Q: What does r²SCAN give for Ba4Cu3Si20 (space group Pm-3n)?
A: The volume per atom is 20.4 A^3/atom.

Task: estimate the r2SCAN+rVV10 result for monoclinic PrCeNa$_{2}$Se$_{4}$ (space group P2/m, No. 10).
Answer: volume per atom 27.4 A^3/atom

Q: What does r²SCAN give for orthorhombic Sn$_{4}$Cu$_{4}$Ce$_{3}$ (space group Immm, No. 71)?
A: The volume per atom is 22.1 A^3/atom.

Q: What does r²SCAN give for orthorhombic ZnLiNaH$_{4}$ (space group Cmcm, No. 63)?
A: The volume per atom is 11.4 A^3/atom.

Task: estimate the r²SCAN result for Mo2RhPd (space group P4/mmm).
Answer: volume per atom 14.7 A^3/atom

Task: estimate the r²SCAN result for tetragonal CuNi$_{4}$Y$_{2}$P$_{3}$ (space group P$\bar{4}$m2, No. 115).
Answer: volume per atom 14.1 A^3/atom

Q: What does r²SCAN give for La3Y4S8 (space group C2/m)?
A: The volume per atom is 24.6 A^3/atom.

Task: estimate the r²SCAN result for PdGa3Sn (space group P21/m).
Answer: volume per atom 18.6 A^3/atom